1. gaseous CdH2, name: cadmium dihydride: binary-encounter-Bethe (BEB) theory on G0W0 levels//ωB97X-D3(BJ) (remark: not checked against measurements) incident electron energy at maximum ionization cross section 76 eV
2. A-type La2O3, Cu substitutional on La, charge -1, spin 1/2, about Cs symmetry, nucleus: O with 1 Cu at 2.05 Å and 3 La at 2.35 to 2.38 Å, 2.05 Å from the atom with the most spin: DFT-HSE06 isotropic hyperfine interaction with the oxygen-17 nucleus -42.8 MHz, A_dip(¹⁷O) (A∥ = A_iso + 2A_dip) -14.7 MHz, ¹⁷O CQ -3.20 MHz, nuclear quadrupole coupling asymmetry η 0.23, net unpaired spin inside the atomic Voronoi polyhedron 0.086 electrons, net s-electron spin within the atom's projector augmented-wave sphere 0.005 electrons
3. indium zinc oxide (amorphous, 2 In per 1 Zn), Zn atom (bonded to 5 O; to 4 O without the defect; 3.90 Å from the defect) at an O vacancy (charge +2; the missing O was bonded to 4 In; nearest metals In at 2.4 Å, In at 2.4 Å, In at 2.7 Å, In at 2.9 Å and Zn at 3.6 Å): HSE06 on r²SCAN geometries (remark: such values missed their lab check; a learned potential made the glass) ⁶⁷Zn quadrupolar coupling constant C_Q -27.2 MHz
4. bare Au(111), ordered monolayer of the carboxylic acid C12H24O2 (R-COOH → RCOO* + ½ H2, R = undecyl), 3.92 molecules per nm², 2 per cell: rev-vdW-DF2 (remark: this kind of calculation missed its lab check; without the herringbone reconstruction) molecular layer thickness, taken as the vertical distance from the uncoated surface's top atom to the layer's top atom, H not counted 12.5 angstrom
5. transformation of surface-bound Mo(NH)I2 into surface-bound Mo(HI)NI on the Mo/N-terminated (001) facet of β-phase Mo2N: r²SCAN+rVV10//rev-vdW-DF2 (remark: this method puts whole depositions too far uphill; the program warned about an electronic state) ΔE of reaction with adsorbates at infinite separation 2.68 eV
6. interstitial H in the near-interface region of the Al2SiO5/GaN(0001) system, amorphous Al2SiO5 side of interface 2, 3.3 Å in, GaN N face (000-1), bonds to 1 O when q = +1, to 2 Al when q = -1: TASK (remark: one site in one model; a metastable level in HSE06; includes a wider rearrangement of the stack; not converged with the cell's size; the same calculation in HSE06 missed its lab check) thermodynamic charge-state transition energy (0/-1) from the valence band top of GaN 0.24 eV
7. titanium aluminum nitride (Ti2AlN) (P6_3/mmc), MAX phase, tensile loading along [2-1-10] under uniaxial-stress conditions: DFT-r2SCAN (remark: past the first instability in r2SCAN) minimum acoustic wave modulus ρv_min² (20% strain in tension) -8.7 GPa, minimum acoustic wave modulus ρv_min² (22.5% strain in tension) -200.8 GPa
8. Si GB diffusion in bcc Mo (along the Σ3(111)[1-10] STGB): DFT-r2SCAN (remark: this method missed its lab check) Si interstitial/interstitialcy migration energy, [1-10] direction 1.85 eV, Si interstitial/interstitialcy migration energy, [11-2] direction 1.85 eV